{"compound": "zinc-blende GaP", "space_group": "F-43m", "system": "Nb on Ga's site, charge +2, atom: P with 1 Nb at 2.39 Å and 3 Ga at 2.43 Å, 2.4 Å from the defect", "method": "HSE06 ΔSCF on r2SCAN geometries", "remark": "such values missed their lab check, which had only other elements; one k-point can split like atoms by about 0.3 eV", "P 2p core-level binding energy shift from the defect-free crystal [eV]": 0.69}